Calculated properties

Q: What does r2SCAN on r2SCAN+rVV10 geometries give for a surface N atom (bonded to 2 H and Si, and to Hf of the adsorbate; 0.1 Å above the adsorbate-free surface's top heavy atom) beside the adsorbed product of the step N-Hf(NH2)(NMe2)2* + NH3 → N-Hf(NH2)2(NMe2)* + HNMe2 (earlier: Hf(NMe2)4 binds at N-H and loses NMe2 as HNMe2, then NH3 replaces the grafted group's NMe2 with NH2, releasing HNMe2) on β-Si3N4(0001) with 6.0 NH2 and 6.0 NH per nm² (coverage 0.67 per nm²) (remark: the product may have lower forms)?
A: The Bader charge of N (ground state) is -1.61 e and the Bader charge of N (with the core hole, counting its charge) is -1.43 e.